Within r²SCAN, Mn on the Co site ($\mathrm{Mn_{Co}}$) in CoB [Pnma] (1 in every 16 substituted) (remark: doubtful: it includes the strain energy of another functional's geometry) is found to have a ΔE$_{sub}$ of 0.3 eV.
Sc substituting for Hf in CaHfAs2 [R-3m] (under -0.5% of biaxial strain in the (0001) plane ({111} on the underlying cubic axes), 1 in 7) was studied in PET-OMAD-S (machine-learned potential), where its ΔE$_{sub}$ equals -0.2 eV.
Si substituting for Al in LiRhAl2 [Fm-3m] (1 in 16) was studied in PBEsol (remark: doubtful), where its ΔE$_{sub}$ equals 0.2 eV.
Within MACE-MPA-0 (machine-learned potential), Sn on the Sb site ($\mathrm{Sn_{Sb}}$) (next to 3 Ga and 1 In) in CuPt-ordered InGaSb$_{2}$ (1 in every 14 substituted) is found to have a ΔE$_{sub}$ of 0.4 eV.
A substitutional Ta atom ($\mathrm{Ta_{Pa}}$) in face-centered cubic Pa (1 in every 27 substituted) was studied in PBEsol, where its ΔE$_{sub}$ equals 1.0 eV.
Within MACE-MPA-0 (machine-learned potential), Sn on the Ti site ($\mathrm{Sn_{Ti}}$) (next to 3 S and 3 Se) in Ti$_{3}$SeS$_{2}$ [Cm] (1 in every 18 substituted) is found to have a ΔE$_{sub}$ of 3.8 eV.
Within PET-OMAD-S (machine-learned potential), In on the Hg site ($\mathrm{In_{Hg}}$) in Cu$_{3}$HgC [R-3m] (1 in every 7 substituted) is found to have a ΔE$_{sub}$ of 0.1 eV.
Within PBE, Se substituting for As (site 1 of 4) in In2AsSb [P4mm] (1 in 8) is found to have a ΔE$_{sub}$ of -0.3 eV.
Within PBEsol, H on the F site ($\mathrm{H_{F}}$) in rutile-type VF$_{2}$ (biaxial ε$_{∥}$ = +0.5% on (001), doping level 1/16) is found to have a ΔE$_{sub}$ of 4.1 eV.
P substituting for Si (site 2 of 4) in MoSi2C3 [P3m1] (1 in 16) was studied in PBE, where its ΔE$_{sub}$ equals 0.1 eV.
Within SevenNet-0 (machine-learned potential), Sb on the Se site ($\mathrm{Sb_{Se}}$) in CdHgSeTe [R3m] (1 in every 7 substituted) is found to have a ΔE$_{sub}$ of 0.6 eV.
As on the P site ($\mathrm{As_{P}}$) in Pd$_{3}$P$_{2}$S$_{8}$ [P-3m1] (1 in every 4 substituted) was studied in SevenNet-l3i5+D3(BJ) (machine-learned potential), where its ΔE$_{sub}$ equals 1.2 eV.
Within PBE, Cu on the Zn site ($\mathrm{Cu_{Zn}}$) (site 5 of 5) in Mg$_{2}$Zn$_{5}$O$_{7}$ [R3m] (1 in every 15 substituted) is found to have a ΔE$_{sub}$ of 2.5 eV.
A substitutional Cd atom ($\mathrm{Cd_{Sb}}$) in rhombohedral Sb [R-3m] (1 in every 32 substituted) was studied in PBEsol, where its ΔE$_{sub}$ equals 0.4 eV.
Sn substituting for Ga in LiAg2Ga [Fm-3m] (1 in 8) was studied in PET-OMAD-S (machine-learned potential), where its ΔE$_{sub}$ equals 0.0 eV.
Within PBEsol, Zn on the Ga site ($\mathrm{Zn_{Ga}}$) in GaAlO$_{3}$ [R-3] (1 in every 8 substituted) is found to have a ΔE$_{sub}$ of 3.1 eV.